wurtzite gallium nitride, V$_{\mathrm{N}}$-Be$_{\mathrm{Ga}}$ associate, charge +1, spin 1/2, about C3v symmetry, nucleus: Be with 3 N at 1.71 Å, part of the defect, 3.71 Å from the atom with the most spin by r²SCAN on HSE06 geometries (remark: this charge is never the stable one) => isotropic ⁹Be hyperfine coupling a 0.52 MHz, axial ⁹Be hyperfine coupling b (A∥ = a + 2b) -0.26 MHz, quadrupole coupling eQVzz/h of ⁹Be 2.07 MHz, net spin on the atom (in its Voronoi cell) 0.027 electrons
monoclinic gallium(III) oxide, H$_{\mathrm{i}}$-Be$_{\mathrm{Ga}}$ associate, charge +1, spin 1/2, on the Ga site with 4 O at a mean 1.84 Å, about C1 symmetry, nucleus: Be with 4 O at 1.58 to 1.79 Å, part of the defect, 1.73 Å from the atom with the most spin by HSE06 => isotropic ⁹Be hyperfine coupling a 2.81 MHz, axial ⁹Be hyperfine coupling b (A∥ = a + 2b) -1.20 MHz, quadrupole coupling eQVzz/h of ⁹Be -0.87 MHz, field-gradient asymmetry η 0.89, net spin on the atom (in its Voronoi cell) -0.006 electrons, net s spin on the atom (in its PAW sphere) -0.002 electrons